Simulation summary

When Ag₂BeSnTe₄ (space group I4̄2m) (at 300 K) is calculated with r²SCAN+rVV10, the grain-interior phonon thermal conductivity parallel to a at 100 nm grain size is 1.4 W/(m·K), the single-grain lattice thermal conductivity κl (b axis, 100 nm grain) is 1.4 W/(m·K) and the lattice thermal conductivity κL of an individual 100 nm crystallite along the c axis is 0.88 W/(m·K).
When KAuS (space group Cmcm) (at 300 K) is calculated with r²SCAN+rVV10, the grain-interior phonon thermal conductivity parallel to a at 100 nm grain size is 1.9 W/(m·K), the single-grain lattice thermal conductivity κl (b axis, 100 nm grain) is 0.78 W/(m·K) and the lattice thermal conductivity κL of an individual 100 nm crystallite along the c axis is 1.1 W/(m·K).
When Na₄BaCl₆ (space group Cmcm) (at 300 K) is calculated with r²SCAN+rVV10, the grain-interior phonon thermal conductivity parallel to a at 100 nm grain size is 1.5 W/(m·K), the single-grain lattice thermal conductivity κl (b axis, 100 nm grain) is 0.85 W/(m·K) and the lattice thermal conductivity κL of an individual 100 nm crystallite along the c axis is 0.90 W/(m·K).
When Ag₂Ga₂GeO₆ (space group C2/m) (at 600 K) is calculated with DFT (r2SCAN), the grain-interior phonon thermal conductivity parallel to a at 100 nm grain size is 5.5 W/(m·K), the single-grain lattice thermal conductivity κl (b axis, 100 nm grain) is 5.2 W/(m·K) and the lattice thermal conductivity κL of an individual 100 nm crystallite along the c axis is 5.5 W/(m·K).